Simulation summary

TlPbI3 in Cmcm ([001]–[100] shear strain: +1.5%) was studied in PET-MAD-S 1.6 (machine-learned potential), where its ΔE vs. the undeformed cell equals 0.200 meV atom⁻¹ and its σ_shear equals 0.102 GPa. Within PET-OMAD-S (machine-learned potential), ZrHf2TiS8 in C222 (+3% axial strain along [001] at fixed cross-section) is found to have a ΔE vs. the undeformed cell of 9.089 meV atom⁻¹ and a tension-positive uniaxial stress of 4.344 GPa. Within MACE-MPA-0 (machine-learned potential), LaYAl2O6 in I-42m (+0.8% biaxial strain in the (001) plane) is found to have a ΔE vs. the undeformed cell of 1.358 meV atom⁻¹ and an average in-plane normal stress (+ tensile, − compressive) of 2.487 GPa. RbNa5S6 in Amm2 (+3% biaxial strain in the (010) plane) was studied in PET-OMat-S+D3(BJ) (machine-learned potential), where its ΔE vs. the undeformed cell equals 5.592 meV atom⁻¹ and its average in-plane normal stress (+ tensile, − compressive) equals 1.165 GPa. HfWTi2O8 in Pm (-0.5% biaxial strain parallel to (001)) was studied in vdW-DF-C09, where its ΔE vs. the undeformed cell equals 0.400 meV atom⁻¹ and its average in-plane normal stress (+ tensile, − compressive) equals -1.187 GPa. LiBaBi in P-62m (+1% uniaxial strain along [0001]) was studied in PBE, where its ΔE vs. the undeformed cell equals 0.375 meV atom⁻¹ and its tension-positive uniaxial stress equals 0.422 GPa. Within LDA, Sc3AlN4 in R-3m (-1.5% axial strain along [11-20] at fixed cross-section) is found to have a ΔE vs. the undeformed cell of 3.350 meV atom⁻¹ and a tension-positive uniaxial stress of -7.167 GPa. Ba2OI2 in Cmmm (under uniaxial strain of +1% in the [010] direction) was studied in PBE, where its ΔE vs. the undeformed cell equals 0.198 meV atom⁻¹ and its tension-positive uniaxial stress equals 0.208 GPa. Within PBEsol, Cu2ZnSnS4 in I-4 (+0.8% biaxial strain parallel to (001)) is found to have a ΔE vs. the undeformed cell of 0.576 meV atom⁻¹ and an average in-plane normal stress (+ tensile, − compressive) of 0.667 GPa. Hg11Ga4P4Cl16 in C2/m (under uniaxial strain of -1% in the [001] direction) was studied in LDA, where its ΔE vs. the undeformed cell equals 0.290 meV atom⁻¹ and its tension-positive uniaxial stress equals -0.241 GPa. hexagonal Mg2Ni (-0.75% biaxial strain parallel to (10-10)) was studied in MACE-MPA-0 (machine-learned potential), where its ΔE vs. the undeformed cell equals 0.739 meV atom⁻¹ and its average in-plane normal stress (+ tensile, − compressive) equals -0.921 GPa. A sheet of In4Se3S (+1% in-plane biaxial strain) was studied in PET-OMAD-S (machine-learned potential), where its ΔE vs. the undeformed cell equals 1.429 meV atom⁻¹ and its mean normal membrane stress (tension positive) equals 0.656 N/m. Sn3Ge4Si3 in Cm (biaxially strained by -3% in the (001) plane, cell otherwise fixed) was studied in GFN1-xTB (tight binding), where its ΔE vs. the undeformed cell equals 23.80 meV atom⁻¹ and its average in-plane normal stress (+ tensile, − compressive) equals -5.118 GPa. Within LDA, GeY2Sb2Te7 in P3m1 (-1.5% biaxial strain in the (0001) plane) is found to have a ΔE vs. the undeformed cell of 3.628 meV atom⁻¹ and an average in-plane normal stress (+ tensile, − compressive) of -1.300 GPa. Within MACE-MPA-0 (machine-learned potential), HfMoN2 in P-6 (under uniaxial strain of +2% in the [0001] direction) is found to have a ΔE vs. the undeformed cell of 3.366 meV atom⁻¹ and a tension-positive uniaxial stress of 4.505 GPa. Within r2SCAN, Ge3Si in P-6m2 (under uniaxial strain of +2% in the [0001] direction) is found to have a ΔE vs. the undeformed cell of 4.694 meV atom⁻¹ and a tension-positive uniaxial stress of 3.551 GPa. Within EAM (force field), PdAu4 in C2/m (-3% biaxial strain parallel to (010)) is found to have a ΔE vs. the undeformed cell of 16.44 meV atom⁻¹ and an average in-plane normal stress (+ tensile, − compressive) of -5.055 GPa. SrCaZrTiO6 in P4/n (under uniaxial strain of +1.2% in the [110] direction) was studied in PBE, where its ΔE vs. the undeformed cell equals 1.229 meV atom⁻¹ and its tension-positive uniaxial stress equals 2.752 GPa. Within PET-OMAD-S (machine-learned potential), 3R-CuRhO2 (under uniaxial strain of -1.6% in the [1-100] direction) is found to have a ΔE vs. the undeformed cell of 1.044 meV atom⁻¹ and a tension-positive uniaxial stress of -1.824 GPa. Within PET-OMat-S (machine-learned potential), Sc4GaN5 in C2/m (+1% biaxial strain parallel to (100)) is found to have a ΔE vs. the undeformed cell of 2.838 meV atom⁻¹ and an average in-plane normal stress (+ tensile, − compressive) of 3.941 GPa. ScAl2N3 in P6_3mc ([1-100]–[11-20] shear strain: +2.25%) was studied in PBEsol, where its ΔE vs. the undeformed cell equals 1.642 meV atom⁻¹ and its σ_shear equals 2.009 GPa. tetragonal WO3 in P4/nmm (-2% biaxial strain parallel to (001)) was studied in LDA, where its ΔE vs. the undeformed cell equals 17.29 meV atom⁻¹ and its average in-plane normal stress (+ tensile, − compressive) equals -9.471 GPa. Within SevenNet-0 (machine-learned potential), KCrAs2O7 in C2 (-3% biaxial strain parallel to (001)) (remark: doubtful: the cells may differ in a second way, such as a distortion that only some of them made, so their differences needn't come from the stated change) is found to have a ΔE vs. the undeformed cell of 6.880 meV atom⁻¹ and an average in-plane normal stress (+ tensile, − compressive) of -1.121 GPa. Within r2SCAN, O3-NaRhO2 in R-3m (+3% biaxial strain parallel to (0001)) is found to have a ΔE vs. the undeformed cell of 18.96 meV atom⁻¹ and an average in-plane normal stress (+ tensile, − compressive) of 9.299 GPa.